BeBrF in Pnma
functional: r²SCAN+rVV10
density: 3.22 g/cm³
energy above competing phases: 8 meV/atom
cohesive energy: 4.41 eV/atom

Li2Pd3O7 in P3
functional: r2SCAN
density: 5.27 g/cm³
energy above competing phases: 65 meV/atom
cohesive energy: 3.85 eV/atom

chromium cobalt nitride Cr₃Co₄N₂ in P6₃/mmc
functional: PBE
density: 7.90 g/cm³
energy above competing phases: 44 meV/atom
cohesive energy: 4.98 eV/atom
states at Fermi level: 0.91 per eV per atom

Li₂Al₂SeSCl₄ in P2/c
functional: r²SCAN+rVV10
density: 2.32 g/cm³
energy above competing phases: 15 meV/atom
cohesive energy: 3.89 eV/atom